Calculated properties

Formula; Space group; System; Theory; Result
ordered Zr₀.₇₅Ti₀.₂₅N; R3̄m; -; r2SCAN+rVV10; calculated band gap 0.00 eV
half-Heusler TiPtSn; F4̄3m; neutral platinum-site vacancy, Pt-rich limit; DFT (r2SCAN); E_form 3.84 eV
YOs₂SiC(110) surface; Cmcm; -; r2SCAN+rVV10; electron work function 3.38 eV
AuGeTe; Pmn2₁; -; r2SCAN+rVV10; minimum anti-site pair energy 0.73 eV
Hf₈O₁₅; P1; spin-restricted; DFT (r2SCAN); volume 12.0 Å^3/atom
Sr₄Ti₃O₁₀; I4/mmm; -; r2SCAN+rVV10; net spin moment 0.00 Bohr magnetons per atom
Ta₁₈PtGe₁₁; C2; -; DFT (r2SCAN); "shear elastic modulus 97 GPa; Young's modulus (Y) 253 GPa"
NbPtMoS₇(100) surface; C2/m; -; r2SCAN+D4; electron work function 5.22 eV
Ba₃In₄Bi₄; C2/m; -; r2SCAN+rVV10; volume 38.3 Å^3/atom
ordered CdSiAs₀.₅P₁.₅(210) surface; C2; -; DFT (r2SCAN); surface energy per unit area 0.78 J m-2
BaCdO₂; Pnma; -; r2SCANh; "calculated smallest valence-to-conduction band separation at the same k-point 2.30 eV; density 6.96 g/cm3; decomposition energy (negative if stable) -23 meV per atom"
MgVO₃; P1̄; -; r2SCAN+U; "density 4.09 g/cm3; decomposition energy (negative if stable) 21 meV per atom"
LaNiZn; P6̄2m; -; r2SCAN+rVV10; "Wulff shape elongation 1; degree of flatness of the equilibrium particle shape 1.109; surface area fraction of the dominant form on the equilibrium crystal shape 22 %; surface energy weighted by Wulff facet area fractions 1.25 J m-2; formation energy E_f of 5 nm NPs -0.159 eV per atom; Wulff shape sphericity Ψ 0.98"
ilmenite-type MnGeO3; R-3; -; r2SCAN+rVV10; K_0 192 GPa
Rb₂ZnGeTe₄(211) surface; I4̄2m; -; DFT (r2SCAN); surface energy per unit area 0.25 J m-2
Mn3CoP4; Pm; -; DFT (r2SCAN); net spin moment 0.00 Bohr magnetons per atom
LiScO₂; I4₁/amd; -; DFT (r2SCAN); volume 10.1 Å^3/atom
AuBi₂; C2/c; -; DFT (r2SCAN); "density 11.15 g/cm3; decomposition energy (negative if stable) 45 meV per atom; cohesive energy (E_coh) 2.63 eV per atom; electronic DOS g(E_F) 0.32 per eV per atom"
ScNiCu₂; R3̄m; -; DFT (r2SCAN); average vacancy-set energy 1.26 eV
CdBeSe₂; Pna2₁; -; r2SCAN+rVV10; K_0 66 GPa
Sr₇PbTa₁₆O₄₈(021) surface; Cm; -; DFT (r2SCAN); surface energy per unit area 1.26 J m-2
Y₅Ge₂Sb₂; Cmce; -; DFT (r2SCAN); "shear elastic modulus 38 GPa; Young's modulus (Y) 96 GPa"
Ca₄N₂S; Cmcm; -; hybrid DFT (HSE06); calculated smallest valence-to-conduction band separation at the same k-point 2.07 eV
SrGa₂; P6/mmm; -; r2SCAN+rVV10; "density 4.97 g/cm3; decomposition energy (negative if stable) -46 meV per atom; cohesive energy (E_coh) 3.27 eV per atom; electronic DOS g(E_F) 0.39 per eV per atom"